At the rVV10 level, C20H10Br8O4 (P-1) shows a volumetric mass density of 2.693 g cm⁻³, a nearest-neighbor distance averaged over all atoms of 1.348 Å, a unit-cell parameter a of 5.597 Å, a lattice parameter b of 6.019 Å, a c-axis lattice parameter of 18.07 Å and an average distance from the Br site to its first coordination shell of 1.914 Å. At the DFT (r2SCAN) level, Ir8Ni3 (C2/m) (+1.5% axial strain in the [001] direction) shows a DOS within ~0.4 eV of EF of 1.163 states/eV per atom, an elastic strain energy of 3.043 meV per atom and a uniaxial normal stress (compression negative) of 4.889 GPa. According to evGW@r²SCAN, K3Mg2F7 (I4/mmm) has a calculated Eg^dir of 12.46 eV and a median energy of optical excitations of 24.18 eV. At the DFT-PBEsol level, Zn3HfSe2Br6 (P21/c) shows a mean atomic volume of 27 Å³/atom.